Calculated properties

| formula | symmetry | system | method | remark | work function Φ [eV] |
|---|---|---|---|---|---|
| NbW2 | Cmmm | (100) surface, 6.4 Å film | r2SCAN | - | 4.1 |
| TiPd | - | (100) film, ~11 Å thick | PBEsol | - | 4.3 |
| delafossite YCuO$_{2}$ | R-3m | (10-10) face, 4.1 Å thick | LDA | - | 4.8 |
| MoNi$_{2}$Al | P4/mmm | (110) face, 7.6 Å thick | r2SCAN+rVV10 | - | 4.6 |
| HfTi$_{5}$In$_{6}$ | Immm | (001) face, 12.6 Å thick | r2SCAN+SOC | - | 4.2 |
| CrRu$_{2}$ | C2/m | (100) face, 4.6 Å thick | r2SCAN | - | 4.3 |
| ZrPt$_{6}$Zn$_{5}$ | Cmmm | (010) face, 12.0 Å thick | vdW-DF2 | - | 5.1 |
| Fe$_{2}$PtNi | I-4m2 | (100) face, 7.3 Å thick | r2SCAN | - | 4.6 |
| TiAu$_{2}$ | I4/mmm | (101) face, 12.7 Å thick | r2SCAN | - | 4.9 |
| Mg$_{2}$Sn$_{5}$ | P4/mbm | (100) face, 15.6 Å thick | r2SCAN | - | 3.9 |
| WPd$_{2}$Ag | P4/mmm | (110) face, 7.9 Å thick | MS1 | - | 4.5 |
| BaMg | - | (101) film, about 12 Å thick, with strontium in place of the outermost barium | PBEsol | - | 2.8 |
| NbAu | P4/mmm | (110) surface, 10.0 Å film | PBEsol | - | 4.4 |
| MgPd$_{5}$Ag$_{4}$ | P4/mmm | (110) face, 6.7 Å thick | PBEsol | doubtful: the cells may differ in a second way, such as a distortion that only some of them made, so their differences needn't come from the stated change | 4.9 |
| Hf3ZrC2N2 | R3m | (11-20) surface, 8.1 Å film | HSE06 | - | 3.0 |
| LaRhSi$_{2}$ | Cmcm | (001) face, 4.2 Å thick | r2SCAN | - | 3.8 |
| Fe$_{2}$Pd$_{3}$Ni | - | (100) film, ~12 Å thick ({112} of the parent tetragonal lattice), outermost Fe replaced by Ru | r2SCAN | - | 4.3 |
| Ni6ZnGa8 | R-3 | (10-11) surface, 11.1 Å film | r2SCAN+rVV10 | - | 4.7 |
| Ba$_{2}$InO$_{4}$ | I4/mmm | (001) face, 19.8 Å thick | BLYP | - | 3.9 |
| Ti$_{2}$Rh$_{4}$Ni$_{2}$B | I4/mmm | (101) face, 13.2 Å thick | r2SCAN+rVV10 | - | 5.3 |
| Ca$_{4}$SnP | P4/mmm | (101) face, 16.4 Å thick | HISS+SOC | - | 2.0 |
| MoPt$_{2}$Ag | P4/mmm | (110) face, 3.9 Å thick | WC | - | 4.9 |
| HfGe | Fm-3m | (001) face, 5.4 Å thick | r2SCAN+SOC | doubtful | 4.5 |
| HfTiV$_{2}$N$_{4}$ | R3m | (11-20) face, 7.5 Å thick | HSE06 | - | 3.2 |